monoclinic O (C2/m), at 1.5 GPa | DFT-LDA | calculated min. direct gap: 1.102 eV
delafossite YCuO2 (R-3m), +1% biaxial strain in the (0001) plane | r2SCAN meta-GGA | calculated min. direct gap: 2.970 eV